low-temperature monoclinic bismuth(III) phosphate / r2SCAN / density: 6.80 g/cm³ / energy above the lowest-energy combination of other phases: -88 meV/atom / crystal binding energy relative to isolated atoms: 4.93 eV atom⁻¹; vs lab value: BiPO4 (P21/m): density 6.323 g/cm³
BiGeTe3 (space group P-31m) / r2SCAN+rVV10 / calculated min. direct gap: 0.53 eV
CaRh3Si2 (space group P6/mmm), neutral Rh vacancy / r2SCAN / ΔM_tot per vacancy: 0.00 Bohr magnetons
CNSF5 (space group Pnma), (102) surface / r2SCAN+rVV10 / specific surface energy: 0.1 J m-2
tetragonal ScZr2Sb (space group P42/mmc) / PBEsol / density: 6.78 g/cm³ / energy above the lowest-energy combination of other phases: 114 meV/atom / electronic DOS g(EF): 1.02 per eV per atom
Mn3Pd12Ga (space group P4/mmm) / r2SCAN / calculated electronic band gap: 0.0 eV
Hf3Ru4In (space group Im-3m) / r2SCAN / atomic volume: 17 Å^3/atom
ScHf5N4 (space group C2/m) / r2SCAN / density: 11.90 g/cm³ / energy above the lowest-energy combination of other phases: 78 meV/atom / crystal binding energy relative to isolated atoms: 7.09 eV atom⁻¹ / electronic DOS g(EF): 0.33 per eV per atom